First-principles data

Calculations on the etch step (*O)3Si(OH) + HF(g) → (*O)3SiF + H2O(g) (HF replacing OH) on amorphous SiO2 with 4.1 OH per nm² (at a site where one Si atom starts bonded to O at 1.59, O at 1.61, O at 1.64, O at 1.65 Å, 1.45 nm² cell) with r2SCAN+rVV10 (remark: one patch of a glass that a learned potential made; one site of one small amorphous model; the surface is metastable, as it has a lower form) yield a Si-F distance of the newly formed bond in the product of 1.57 Å.